Simulation summary

- InGaZnO4 (amorphous, quench rate = 270 K/ps), O atom (neighbours Zn at 1.87 Å (which has 4 O), Zn at 1.98 Å (5 O), In at 2.08 Å (6 O), In at 2.22 Å (6 O)), quenched structure 3, no defects, broadening of 1 eV, energy axis shifted so the ZnO peak matches experiment: r2SCAN with a full core hole (remark: such values missed their lab check; a learned potential made the glass) O K-edge absorption onset at a cross section of 0.25 Mb 532.28 eV, center of gravity of the O K-edge absorption from 528 to 548 eV 538.78 eV, energy position of peak 1 of 2 in the O K-edge X-ray absorption near-edge structure 534.7 eV, O K-edge XAS peak position (peak 2 of 2) 538.3 eV
- amorphous InGaZnO_x (In/Ga/Zn molar ratio 10/1/1), O atom (neighbours In at 2.04 Å (which has 5 O), In at 2.14 Å (5 O), In at 2.17 Å (6 O)), quenched structure 4, no defects, broadening of 1 eV, energy axis shifted so the ZnO peak matches experiment: LAK with a full core hole on r2SCAN geometries (remark: such values missed their lab check; a learned potential made the glass) O K-edge absorption onset at a cross section of 0.25 Mb 530.83 eV, center of gravity of the O K-edge absorption from 528 to 548 eV 538.38 eV, energy position of peak 1 of 3 in the O K-edge X-ray absorption near-edge structure 532.3 eV, O K-edge XAS peak position (peak 2 of 3) 540.7 eV, E_peak (O K-edge absorption, peak 3 of 3) 547.0 eV
- amorphous In-Ga-Zn oxide (In:Ga:Zn = 1:2:1), O atom (neighbours Ga at 1.86 Å (which has 4 O), In at 2.13 Å (5 O), In at 2.23 Å (5 O), In at 2.31 Å (6 O); 2.62 Å from the defect) at an O vacancy (charge +2; the missing O was bonded to 1 In and 2 Ga; nearest metals Ga at 2.0 Å, In at 2.4 Å, Ga at 2.6 Å, Zn at 2.6 Å and In at 3.2 Å), 1 eV broadening, energy scale calibrated to ZnO's measured peak: r2SCAN with a full core hole (remark: such values missed their lab check; a learned potential made the glass; includes a lasting rearrangement of the glass) O K-edge absorption onset at a cross section of 0.25 Mb 531.82 eV, center of gravity of the O K-edge absorption from 528 to 548 eV 538.99 eV, energy position of peak 1 of 2 in the O K-edge X-ray absorption near-edge structure 533.0 eV, O K-edge XAS peak position (peak 2 of 2) 540.9 eV
- indium gallium oxide (amorphous, 3 In per 1 Ga), O atom (neighbours Ga at 1.81 Å (which has 4 O), Ga at 1.99 Å (5 O), In at 2.10 Å (6 O)), quenched structure 2, no defects, broadening of 1 eV, energy axis shifted so the ZnO peak matches experiment: r2SCAN with half a core hole (remark: such values missed their lab check; a learned potential made the glass) O K-edge absorption onset at a cross section of 0.25 Mb 532.13 eV, center of gravity of the O K-edge absorption from 528 to 548 eV 538.91 eV, energy position of peak 1 of 3 in the O K-edge X-ray absorption near-edge structure 535.0 eV, O K-edge XAS peak position (peak 2 of 3) 537.7 eV, E_peak (O K-edge absorption, peak 3 of 3) 540.3 eV
- amorphous InGaZnO_x (In/Ga/Zn molar ratio 1/3/2), O atom (neighbours Zn at 1.89 Å (which has 4 O), In at 2.03 Å (6 O), In at 2.18 Å (5 O)), quenched structure 1, no defects, broadening of 1 eV, energy axis shifted so the ZnO peak matches experiment: LAK with a full core hole on r2SCAN geometries (remark: such values missed their lab check; a learned potential made the glass) O K-edge absorption onset at a cross section of 0.25 Mb 531.27 eV, center of gravity of the O K-edge absorption from 528 to 548 eV 538.25 eV, energy position of peak 1 of 3 in the O K-edge X-ray absorption near-edge structure 532.7 eV, O K-edge XAS peak position (peak 2 of 3) 535.1 eV, E_peak (O K-edge absorption, peak 3 of 3) 539.3 eV
- amorphous InGaZnO_x (In/Ga/Zn molar ratio 5/1/6), O atom (neighbours Ga at 1.97 Å (which has 5 O), Zn at 2.06 Å (5 O), In at 2.11 Å (5 O), In at 2.24 Å (6 O); 2.59 Å from the defect) at an O vacancy (charge 0; the missing O was bonded to 3 In and 1 Zn; nearest metals In at 1.5 Å, Zn at 1.8 Å, In at 2.3 Å, In at 2.9 Å and Zn at 3.3 Å), 1 eV smearing, energy calibration from the experimental ZnO peak position: LAK with a full core hole on r2SCAN geometries (remark: such values missed their lab check; a learned potential made the glass) O K-edge absorption onset at a cross section of 0.25 Mb 531.64 eV, center of gravity of the O K-edge absorption from 528 to 548 eV 538.52 eV, energy position of peak 1 of 2 in the O K-edge X-ray absorption near-edge structure 534.5 eV, O K-edge XAS peak position (peak 2 of 2) 544.1 eV
- amorphous In-Ga oxide (In:Ga = 1:1), O atom (neighbours In at 2.03 Å (which has 6 O), In at 2.07 Å (6 O), In at 2.14 Å (6 O)), defect-free, quenched sample 3, 1 eV broadening, energy scale calibrated to ZnO's measured peak: r2SCAN with half a core hole (remark: such values missed their lab check; a learned potential made the glass) O K-edge absorption onset at a cross section of 0.25 Mb 531.37 eV, center of gravity of the O K-edge absorption from 528 to 548 eV 538.23 eV, energy position of peak 1 of 2 in the O K-edge X-ray absorption near-edge structure 533.8 eV, O K-edge XAS peak position (peak 2 of 2) 538.7 eV
- amorphous In-Ga-Zn oxide (In:Ga:Zn = 1:3:6), O atom (neighbours Zn at 1.92 Å (which has 4 O), Zn at 1.94 Å (5 O), In at 2.08 Å (5 O)), defect-free, quenched sample 2, 1 eV broadening, energy scale calibrated to ZnO's measured peak: r2SCAN with a full core hole (remark: such values missed their lab check; a learned potential made the glass) O K-edge absorption onset at a cross section of 0.25 Mb 531.46 eV, center of gravity of the O K-edge absorption from 528 to 548 eV 538.18 eV, energy position of peak 1 of 2 in the O K-edge X-ray absorption near-edge structure 535.1 eV, O K-edge XAS peak position (peak 2 of 2) 541.1 eV
- amorphous In2O3, O atom (neighbours In at 2.12 Å (which has 5 O), In at 2.15 Å (6 O), In at 2.19 Å (5 O), In at 2.20 Å (5 O)), defect-free, quenched sample 4, 1 eV broadening, energy scale calibrated to ZnO's measured peak: r2SCAN with half a core hole (remark: such values missed their lab check; a learned potential made the glass) O K-edge absorption onset at a cross section of 0.25 Mb 531.68 eV, center of gravity of the O K-edge absorption from 528 to 548 eV 538.69 eV, energy position of peak 1 of 3 in the O K-edge X-ray absorption near-edge structure 533.7 eV, O K-edge XAS peak position (peak 2 of 3) 535.7 eV, E_peak (O K-edge absorption, peak 3 of 3) 538.9 eV